Formula; Space group; Case; Theory; Remark; Result
wurtzite AlN; -; Ge–Ge defect pair (Ge_Al–Ge_Al); HSE06 hybrid DFT; the host may rearrange around Ge_Al–Ge_Al(-2); total spin moment for q = -2 0 μ_B
wurtzite ZnO; P6₃mc; Li–Cu defect pair (Li_Zn–Cu_Zn); HSE06 hybrid DFT; -; "total spin moment for q = 0 2 μ_B; total spin moment for q = -1 1 μ_B"
HfSiO4; I41/amd; B on Si's site next to interstitial H; HSE06 hybrid DFT; -; "total spin moment for q = +1 1 μ_B; total spin moment for q = 0 0 μ_B; total spin moment for q = -2 0 μ_B"
HfZrO4; Pc; Si on Hf's site next to interstitial O, an ordered alloy; HSE06 hybrid DFT; -; "total spin moment for q = +2 0 μ_B; total spin moment for q = 0 0 μ_B; total spin moment for q = -2 0 μ_B"